{"compound": "In3P2Sb", "space_group": "Pm", "method": "PBEsol", "density [g/cm³]": 5.181, "mean distance to the nearest neighbour [Å]": 2.585, "lattice constant a [Å]": 7.470, "lattice constant b [Å]": 4.301, "lattice constant c [Å]": 10.54, "β of the conventional cell [°]": 90.10}
{"compound": "LaY3Ta2Nb2O16", "space_group": "C2", "method": "r2SCAN", "density [g/cm³]": 6.598, "mean distance to the nearest neighbour [Å]": 1.963, "lattice constant a [Å]": 7.725, "lattice constant b [Å]": 11.10, "lattice constant c [Å]": 7.110, "β of the conventional cell [°]": 93.00}
{"compound": "ScAlIn2O6", "space_group": "R3", "method": "PBEsol", "density [g/cm³]": 5.825, "mean distance to the nearest neighbour [Å]": 1.989, "lattice constant a [Å]": 5.295, "lattice constant c [Å]": 14.00, "mean distance from In to its 6 nearest neighbours [Å]": 2.189, "mean distance from Al to its 6 nearest neighbours [Å]": 1.949}
{"compound": "Na2SnO3 (disodium tin trioxide)", "space_group": "C2/c", "method": "PBEsol", "density [g/cm³]": 4.851, "mean distance to the nearest neighbour [Å]": 2.178, "lattice constant a [Å]": 5.546, "lattice constant b [Å]": 9.614, "lattice constant c [Å]": 11.09, "β of the conventional cell [°]": 99.80}
{"compound": "AuSbO4", "space_group": "C2/c", "method": "PBE", "density [g/cm³]": 6.092, "mean distance to the nearest neighbour [Å]": 1.984, "lattice constant a [Å]": 8.759, "lattice constant b [Å]": 7.215, "lattice constant c [Å]": 6.615, "β of the conventional cell [°]": 93.54}
{"compound": "MgCdZn2SeS3", "space_group": "Cm", "method": "PBEsol", "density [g/cm³]": 4.154, "mean distance to the nearest neighbour [Å]": 2.379, "lattice constant a [Å]": 14.54, "lattice constant b [Å]": 3.976, "lattice constant c [Å]": 6.890, "β of the conventional cell [°]": 117.3}
{"compound": "BaCa3Zr4O12", "space_group": "P-42m", "method": "r2SCAN", "density [g/cm³]": 4.960, "mean distance to the nearest neighbour [Å]": 2.177, "lattice constant a [Å]": 5.723, "lattice constant c [Å]": 8.323, "mean distance from Ba to its 12 nearest neighbours [Å]": 2.952, "mean distance from Ca to its 12 nearest neighbours [Å]": 2.892}
{"compound": "KNa4CuSb2", "space_group": "R-3m", "method": "PBEsol", "density [g/cm³]": 3.259, "mean distance to the nearest neighbour [Å]": 2.945, "lattice constant a [Å]": 5.339, "lattice constant c [Å]": 27.13, "mean distance from K to its 7 nearest neighbours [Å]": 3.500, "mean distance from Na to its 7 nearest neighbours [Å]": 3.349}
{"compound": "Ga6AlInN8", "space_group": "Cm", "method": "r2SCAN", "density [g/cm³]": 5.917, "mean distance to the nearest neighbour [Å]": 1.941, "lattice constant a [Å]": 21.72, "lattice constant b [Å]": 3.217, "lattice constant c [Å]": 5.584, "β of the conventional cell [°]": 104.9}
{"compound": "RbCdHg3As3", "space_group": "Pmm2", "method": "PBE", "density [g/cm³]": 7.734, "mean distance to the nearest neighbour [Å]": 2.893, "lattice constant a [Å]": 5.183, "lattice constant b [Å]": 5.237, "lattice constant c [Å]": 8.103, "mean distance from Hg to its 5 nearest neighbours [Å]": 2.983}
{"compound": "Pb4HfZrSn2O12", "space_group": "Amm2", "method": "PBE", "density [g/cm³]": 8.749, "mean distance to the nearest neighbour [Å]": 2.150, "lattice constant a [Å]": 8.256, "lattice constant b [Å]": 8.309, "lattice constant c [Å]": 8.455, "mean distance from Zr to its 6 nearest neighbours [Å]": 2.110}
{"compound": "PdPt3Ge2Si2", "space_group": "Pm", "method": "PBEsol", "density [g/cm³]": 11.99, "mean distance to the nearest neighbour [Å]": 2.453, "lattice constant a [Å]": 5.702, "lattice constant b [Å]": 3.599, "lattice constant c [Å]": 6.027, "β of the conventional cell [°]": 90.07}
{"compound": "Y2Fe3CoB4", "space_group": "C222", "method": "PBEsol", "density [g/cm³]": 6.320, "mean distance to the nearest neighbour [Å]": 2.162, "lattice constant a [Å]": 5.058, "lattice constant b [Å]": 9.194, "lattice constant c [Å]": 5.057, "mean distance from Co to its 4 nearest neighbours [Å]": 1.983}
{"compound": "Ni8Mg3MnSn4", "space_group": "Pm-3m", "method": "PBE", "density [g/cm³]": 7.656, "mean distance to the nearest neighbour [Å]": 2.629, "lattice constant a [Å]": 6.150, "mean distance from Mn to its 8 nearest neighbours [Å]": 2.594, "mean distance from Mg to its 8 nearest neighbours [Å]": 2.687}
{"compound": "NaAgSc2Te2Se2", "space_group": "P4/mmm", "method": "r2SCAN", "density [g/cm³]": 5.480, "mean distance to the nearest neighbour [Å]": 2.856, "lattice constant a [Å]": 5.713, "lattice constant c [Å]": 5.887, "mean distance from Te to its 6 nearest neighbours [Å]": 2.885, "mean distance from Se to its 6 nearest neighbours [Å]": 2.885}
{"compound": "Cd3CoSe2S2", "space_group": "Amm2", "method": "PBE", "density [g/cm³]": 4.986, "mean distance to the nearest neighbour [Å]": 2.476, "lattice constant a [Å]": 4.183, "lattice constant b [Å]": 8.330, "lattice constant c [Å]": 11.82, "mean distance from S to its 4 nearest neighbours [Å]": 2.515}
{"compound": "SrCaIr3O8", "space_group": "R3m", "method": "PBEsol", "density [g/cm³]": 7.959, "mean distance to the nearest neighbour [Å]": 2.057, "lattice constant a [Å]": 6.300, "lattice constant c [Å]": 15.16, "mean distance from Ca to its 6 nearest neighbours [Å]": 2.365, "mean distance from Sr to its 6 nearest neighbours [Å]": 2.441}
{"compound": "Co2Ni2As3P", "space_group": "Pmm2", "method": "PBEsol", "density [g/cm³]": 7.726, "mean distance to the nearest neighbour [Å]": 2.332, "lattice constant a [Å]": 3.525, "lattice constant b [Å]": 4.929, "lattice constant c [Å]": 6.074, "mean distance from As to its 6 nearest neighbours [Å]": 2.392}
{"compound": "ordered Hf0.25Zr0.75N", "space_group": "Pm-3m", "method": "PBEsol", "density [g/cm³]": 9.021, "mean distance to the nearest neighbour [Å]": 2.270, "lattice constant a [Å]": 4.540, "mean distance from Hf to its 6 nearest neighbours [Å]": 2.270, "mean distance from Zr to its 6 nearest neighbours [Å]": 2.270}
{"compound": "Ti4AuZn", "space_group": "C2/m", "method": "PBEsol", "density [g/cm³]": 7.804, "mean distance to the nearest neighbour [Å]": 2.752, "lattice constant a [Å]": 11.06, "lattice constant b [Å]": 3.022, "lattice constant c [Å]": 6.002, "β of the conventional cell [°]": 105.7}
{"compound": "Al6P3SbAs2", "space_group": "Pm", "method": "r2SCAN", "density [g/cm³]": 3.222, "mean distance to the nearest neighbour [Å]": 2.409, "lattice constant a [Å]": 6.930, "lattice constant b [Å]": 3.998, "lattice constant c [Å]": 9.790, "β of the conventional cell [°]": 90.02}
{"compound": "CsRbSnI6", "space_group": "F-43m", "method": "PBEsol", "density [g/cm³]": 4.791, "mean distance to the nearest neighbour [Å]": 3.136, "lattice constant a [Å]": 11.51, "mean distance from Cs to its 12 nearest neighbours [Å]": 4.068, "mean distance from Rb to its 12 nearest neighbours [Å]": 4.068}
{"compound": "Fe2CoNi3O8", "space_group": "R-3m", "method": "PBEsol", "remark": "doubtful", "density [g/cm³]": 5.897, "mean distance to the nearest neighbour [Å]": 1.904, "lattice constant a [Å]": 5.727, "lattice constant c [Å]": 14.12, "mean distance from Ni to its 6 nearest neighbours [Å]": 1.963, "mean distance from Co to its 6 nearest neighbours [Å]": 1.915}
{"compound": "Zr2VRe3", "space_group": "P63/mmc", "method": "PBE", "density [g/cm³]": 12.67, "mean distance to the nearest neighbour [Å]": 2.766, "lattice constant a [Å]": 5.311, "lattice constant c [Å]": 8.497, "mean distance from Zr to its 16 nearest neighbours [Å]": 3.125}